Simulation summary

With r2SCAN, we obtain for Mn3InC (Pm-3m) an electrons per atom (filled shells, C 2p) of 3.7 and a band centre from the Fermi level (filled shells, C 2p) of -4.56 eV. With r2SCAN, we obtain for La3Rh7Sn2 (R-3m) an electrons per atom (filled shells, Sn 5s) of 1.3, a band centre from the Fermi level (filled shells, Sn 5s) of -8.26 eV, an electrons per atom (filled shells, Sn 5p) of 2.5 and a band centre from the Fermi level (filled shells, Sn 5p) of -3.85 eV. Calculations on La3HfSb5 (P63/mcm) with r²SCAN+rVV10 yield an electrons per atom (filled shells, La 5d) of 2.1, an electrons per atom (filled shells, La 4f) of 0.2, a band centre from the Fermi level (filled shells, La 4f) of -1.44 eV, an electrons per atom (filled shells, Hf 5d) of 3.0, a band centre from the Fermi level (filled shells, Hf 5d) of -2.48 eV and an electrons per atom (filled shells, Sb 5s) of 1.5. With r2SCAN, we obtain for Y3Pt2Au (P4/mmm) an electrons per atom (filled shells, Y 4d) of 2.1, a band centre from the Fermi level (filled shells, Y 4d) of -2.92 eV, an electrons per atom (filled shells, Pt 5d) of 9.0, a band centre from the Fermi level (filled shells, Pt 5d) of -3.50 eV, an electrons per atom (filled shells, Au 5d) of 9.6 and a band centre from the Fermi level (filled shells, Au 5d) of -5.15 eV. Calculations on C8H6Br4 (P21/c) with r²SCAN+rVV10 yield an electrons per atom (filled shells, C 2p) of 3.1, an electrons per atom (filled shells, H 1s) of 0.7, a band centre from the valence band top (filled shells, H 1s) of -5.76 eV, an electrons per atom (filled shells, Br 4p) of 5.1 and a band centre from the valence band top (filled shells, Br 4p) of -2.03 eV. With r²SCAN+U, we obtain for Sr5Ca3CoFe7O24 (Cm) an electrons per atom (filled shells, Co 3d) of 6.7, a band centre from the Fermi level (filled shells, Co 3d) of -5.37 eV, an electrons per atom (filled shells, Fe 3d) of 5.6, a band centre from the Fermi level (filled shells, Fe 3d) of -6.10 eV, an electrons per atom (filled shells, O 2p) of 5.1 and a band centre from the Fermi level (filled shells, O 2p) of -2.72 eV. With r2SCAN, we obtain for Ba2Sr3In5Sn (P-6m2) an electrons per atom (filled shells, Sn 5s) of 1.7, a band centre from the Fermi level (filled shells, Sn 5s) of -6.53 eV, an electrons per atom (filled shells, Sn 5p) of 4.1 and a band centre from the Fermi level (filled shells, Sn 5p) of -1.09 eV. With r2SCAN, we obtain for KZnP3O9 (R3) an electrons per atom (filled shells, O 2p) of 5.1 and a band centre from the valence band top (filled shells, O 2p) of -2.83 eV.